Compound & Space group & Method & Result \\
\hline
monoclinic U2CeSe6 & C2/m, No. 12 & r2SCAN+rVV10 & Ce-site μ_spin magnitude (incl. SOC) 0.71 μB; U-site μ_spin magnitude (incl. SOC) 1.64 μB \\
monoclinic URb2I6 & P2_1/c, No. 14 & r2SCAN+U & U-site μ_spin magnitude (incl. SOC) 1.97 μB \\
orthorhombic Au6TiMg5 & Immm, No. 71 & r2SCAN & Ti-site μ_spin magnitude (incl. SOC) 0.33 μB; net spin moment with SOC 0.48 μB per formula unit \\
trigonal NpCrYO6 & P-31c, No. 163 & r2SCAN & Cr-site μ_spin magnitude (incl. SOC) 2.31 μB; Np-site μ_spin magnitude (incl. SOC) 1.08 μB; net spin moment with SOC 3.93 μB per formula unit \\
Co6Sn2B & Fm-3m & r2SCAN & Co-site μ_spin magnitude (incl. SOC) 1.03 μB \\
hexagonal Ga3CoHf3Ge2 & P-62m, No. 189 & r2SCAN & Co-site μ_spin magnitude (incl. SOC) 1.01 μB; net spin moment with SOC 1.37 μB per formula unit \\
orthorhombic CoTe2O5 & Pnma, No. 62 & r2SCAN+U & Co-site μ_spin magnitude (incl. SOC) 2.60 μB \\
monoclinic NpY2Cs2Se6 & C2/m, No. 12 & r2SCAN+rVV10 & Np-site μ_spin magnitude (incl. SOC) 2.89 μB \\